- Ga3SiCN3 (Pmn21): r2SCAN+rVV10 me* 0.28 m_0
- ordered MgGe0.5Si0.5N2 (Pmn21): DFT (r2SCAN) me* 0.32 m_0
- Hg2GeO4 (Pnma): HSE06 with spin-orbit coupling where it matters, over all directions me* 0.23 m_0
- ordered In0.5Ga0.5N (Pmc21): HSE06 with spin-orbit coupling where it matters, over all directions me* 0.15 m_0
- BiScS3 (Pnma): r2SCAN+rVV10, without spin-orbit coupling, over all directions me* 0.42 m_0
- SrCu2GeS4 (P3221): r2SCAN, without spin-orbit coupling, over all directions me* 0.66 m_0
- In4Sb2Se9 (P21/m): r2SCAN, over all directions me* 0.32 m_0
- rhombohedral indium oxide: HSE06 with spin-orbit coupling where it matters, over all directions me* 0.21 m_0 [experiment: In2O3 (Ia-3): electron mass = 0.3 m_e (crystalline)]